Task: estimate the HSE06 on r2SCAN geometries result for an O atom (bonded to 1 In and 2 Ga; 3.57 Å from the defect) at an O vacancy holding two H (charge 0; as two H on metals; the missing O was bonded to 2 In and 1 Ga; nearest metals Ga at 1.7 Å, In at 2.2 Å, In at 2.2 Å, In at 3.6 Å and Ga at 3.7 Å) in amorphous In-Ga oxide (In:Ga = 1:1) (remark: such values missed their lab check; a learned potential made the glass).
Answer: quadrupole coupling C_Q of ¹⁷O 5.38 MHz